{"compound": "orthorhombic HfZrSnO₅ (hafnium zirconium tin oxide)", "space_group": "No. 62", "method": "r²SCAN+rVV10", "mass density [g/cm^3]": 7.41, "ΔE vs. competing phases [meV per atom]": 73, "atomisation energy per atom [eV atom⁻¹]": 6.97}
{"compound": "trigonal Cs₃BI₆", "space_group": "No. 143", "method": "r²SCAN", "formation enthalpy [eV atom⁻¹]": -1.06}